Simulation summary

BaLa2IrO6(O2) (P2/m, #10) by DFT-r2SCAN → electron effective mass me* along the b direction 7.5 mₑ, electron effective mass m* along a direction tilted 3° from the reciprocal axis a* 12 mₑ, me* at 3° from c 23 mₑ
LiMg6ScO8 (P4/mmm) by DFT-r2SCAN → conduction-band effective mass parallel to the ab plane 0.63 mₑ
Li2BaCaP2 (lithium barium calcium phosphide) (P-3m1, #164) by DFT-r2SCAN → conduction-band effective mass parallel to the ab plane 0.39 mₑ, effective electron mass in the c direction 1.7 mₑ
LiAc2HS3 (Immm, #71) by DFT-r2SCAN → effective electron mass in the a direction 0.39 mₑ, electron effective mass me* along the b direction 0.40 mₑ, effective electron mass in the c direction 1.3 mₑ
orthorhombic C2Cl6 by r2SCAN+rVV10 → electron effective mass me* along the b direction 1.3 mₑ, effective electron mass in the c direction 2.9 mₑ, effective electron mass in the a direction 6.4 mₑ
KCuPdF6 (potassium copper palladium fluoride) (P2, #3) by DFT-r2SCAN → effective electron mass in the a direction 11 mₑ
MgFe3(PO4)3 (P1, #1) by r2SCAN+U → me* at 7° from b 20 mₑ, electron effective mass m* along a direction tilted 8° from the reciprocal axis a* 30 mₑ
C4H3CuI2N2 (P2_12_12_1, #19) by r2SCAN+rVV10 → electron effective mass me* along the b direction 2.5 mₑ, effective electron mass in the a direction 4.5 mₑ
CsCoBr3 (cesium cobalt bromide) (C2/m, #12) by r2SCAN+U+rVV10 → effective electron mass in the c direction 14 mₑ, electron effective mass me* along the b direction 29 mₑ
Ba2Ca2Sb2O (I4/mmm) by r2SCAN+rVV10 → conduction-band effective mass parallel to the ab plane 0.15 mₑ, effective electron mass in the c direction 1.1 mₑ
Ag2AlF5 (silver aluminum fluoride) (Cmcm, #63) by DFT-r2SCAN → electron effective mass me* along the b direction 0.55 mₑ, effective electron mass in the a direction 0.66 mₑ, effective electron mass in the c direction 0.84 mₑ
C12H28N12O2 (P-1) by r2SCAN+rVV10 → effective mass mn* for electrons 2° away from the a axis 7.9 mₑ